Computed values

Crystal & Symmetry & Theory & Elastic constant C44 [GPa] & Highest zone-centre vibration of the computed cell [cm⁻¹] & Poisson's ratio (Hill average) & Longitudinal speed of sound in a polycrystal [km/s] & Transverse speed of sound in a polycrystal [km/s] & Elastic Debye temperature [K] \\
\hline
Zr2TaGe2 & P4/mbm & PET-OMat-S (machine-learned potential) & 93.81 & 277.6 & 0.270 & 5.205 & 2.923 & 365.8 \\